| crystal | symmetry | case | theory | remark | result |
|---|---|---|---|---|---|
| chalcopyrite copper aluminium diselenide | - | uniaxial [110] strain of +2.25% | DFT-r2SCAN | - | lowest Γ-point phonon frequency excluding acoustic modes (imaginary reported as negative) 63.01 cm-1 |
| ScZr$_{4}$Cd | Cmmm | - | DFT (LDA) | doubtful: the average over energy may be far from the value at the Fermi level itself, and can even change the other way | density of states N(E) averaged over approximately E$_{F}$ ± 0.2 eV 1.251 states/eV per atom |
| Nb6IrPt | Pm-3 | - | PET-OMAD-S (machine-learned potential) | - | V/N 16.8 Å³ per atom |
| Al$_{4}$AsBi$_{3}$ | Pmm2 | - | HISS | - | calculated bandgap energy 0.85 eV |
| HfTaNi$_{4}$Si$_{4}$ | Cmmm | - | optPBE-vdW | - | V/N 13.4 Å³ per atom |
| Sc$_{3}$InN$_{4}$ | Cmmm | biaxially strained by +4.5% in the (001) plane | DFT (LDA) | - | strain energy 61.32 meV per atom; mean biaxial stress (tension positive) 18.34 GPa |
| MgHgS$_{2}$ | R3m | with the lattice vectors of MgCdS$_{2}$ | LDA (VWN) | - | calculated E$_{g}$^dir 0.604 eV |
| RbBrCl$_{2}$ | R$\bar{3}$m | - | vdW-DF-cx | without LO-TO splitting | top zone-centre optical mode 262 cm-1 |
| SnSi$_{3}$ | R$\bar{3}$m | biaxially strained by -1.5% in the (0001) plane | DFT-r2SCAN | - | lowest Γ-point phonon frequency excluding acoustic modes (imaginary reported as negative) 52.12 cm-1 |
| Mg2Hg4Se5S | Cm | - | DFT-r2SCAN | - | heat of formation -0.66 eV atom⁻¹ |
| Sc2TiZn | P4/mmm | - | DFT-HSE06 | - | density of states N(E) averaged over approximately E$_{F}$ ± 0.2 eV 0.554 states/eV per atom; average Fermi velocity 3.275 10⁵ m/s; Voigt–Reuss–Hill shear modulus 55.20 GPa; Young's modulus (Voigt–Reuss–Hill average) 134.3 GPa; single-crystal elastic constant C11 142.9 GPa; single-crystal elastic constant C12 29.20 GPa |
| Sr$_{2}$Ag$_{2}$AsPO$_{8}$ | Amm2 | uniaxial [010] strain of -1% | DFT-PBEsol | - | strain energy 0.438 meV per atom; σ (uniaxial, tension positive) -0.970 GPa |
| TiNiCo$_{5}$ | P4/mmm | with the lattice vectors of TiNiPt$_{5}$ | AM05 | doubtful | density of states N(E) averaged over approximately E$_{F}$ ± 0.2 eV 1.733 states/eV per atom; near-E$_{F}$ spin polarization -83.13 %; largest on-site spin moment 1.679 Bohr magnetons |
| Ga$_{3}$AlN$_{2}$P$_{2}$ | Cm | - | DFT-r2SCAN | - | heat of formation -0.49 eV atom⁻¹ |
| HfTiSe2Te2 | P-3m1 | +1.5% uniaxial strain along [11-20] | r²SCAN+D3(BJ) | - | average transverse strain -0.306 % |
| K4SnGeSe2Te2 | Pm | - | DFT-PBEsol | - | heat of formation -0.78 eV atom⁻¹ |
| SnGe$_{4}$C$_{7}$ | P3m1 | - | HISS | - | density of states N(E) averaged over approximately E$_{F}$ ± 0.4 eV 0.126 states/eV per atom |
| BaZnSbH | P3m1 | - | DFT-PBEsol | - | heat of formation -0.70 eV atom⁻¹ |
| SrGaN | P4/nmm | uniaxial [100] strain of -3% | DFT-r2SCAN | - | lattice constant c 7.766 Å; mass per unit volume 5.165 g cm⁻³; ⟨d$_{NN}$⟩ 2.105 Å; smallest first-neighbour distance of nitrogen 1.841 Å; distance from nitrogen to the furthest atom in its first coordination sphere 1.841 Å; average transverse strain 0.629 % |
| FrBrCl | C2/m | under an applied pressure of 2 GPa | DFT-PBEsol | - | V/N 36.3 Å³ per atom |
| Os$_{3}$RuSe$_{8}$ | R$\bar{3}$ | - | PET-OMAD-S (machine-learned potential) | - | Voigt–Reuss–Hill shear modulus 99.45 GPa; Young's modulus (Voigt–Reuss–Hill average) 246.1 GPa; maximum zone-centre vibrational frequency of the computational cell 265.5 cm-1; energy relative to the composition-weighted average of RuSe$_{2}$ and OsSe$_{2}$ in their Pa$\bar{3}$ forms -0.795 meV per atom; Poisson's ratio (Voigt–Reuss–Hill average) 0.237; longitudinal acoustic velocity (polycrystalline average) 5.272 km/s |
| HfSn$_{3}$Zr$_{4}$N$_{2}$ | Fmmm | - | DFT-PBEsol | - | V/N 18.9 Å³ per atom |
| WRuCo$_{2}$ | I$\bar{4}$m2 | - | HSE12s | - | calculated bandgap energy 0.00 eV |
| InGa5P3Sb3 | P3m1 | - | DFT-r2SCAN | - | mass per unit volume 5.032 g cm⁻³; ⟨d$_{NN}$⟩ 2.492 Å; unit-cell parameter a 4.127 Å; lattice constant c 20.62 Å; average distance from the Sb site to its 4 nearest neighbors 2.630 Å |
| Ca$_{6}$SnS$_{8}$ | Fm$\bar{3}$m | - | DFT-PBEsol | - | calculated E$_{g}$^dir 1.098 eV |
| FeMn$_{4}$Ni$_{4}$ | I4/mmm | - | MACE-MPA-0 (machine-learned potential) | not the ground state | V/N 11.6 Å³ per atom |
| Ba$_{2}$AgO$_{2}$F | R$\bar{3}$m | - | PBEsol+D3 | - | electron effective mass m* 0.85 mₑ |
| Sr$_{2}$LaAl$_{9}$ | R$\bar{3}$m | with the lattice vectors of Ca$_{2}$LaAl$_{9}$ | DFT-HSE06 | - | calculated bandgap energy 0.00 eV |
| Hf$_{3}$S$_{2}$Se$_{3}$Te | P3m1 | - | HSE06+D3(BJ) | without LO-TO splitting | top zone-centre optical mode 317 cm-1 |
| Ca$_{3}$Ta$_{2}$O$_{8}$ | C2/m | - | TASK | - | electron effective mass m* 1.02 mₑ |
| Hg3SSeTe | Imm2, orthorhombic | keeping the Cd3SSeTe lattice | DFT-r2SCAN | - | ⟨d$_{NN}$⟩ 2.647 Å; average distance from the Hg site to its 4 nearest neighbors 2.682 Å |
| LiRu2Si | Fm-3m | - | DFT-PBEsol | - | calculated bandgap energy 0.00 eV |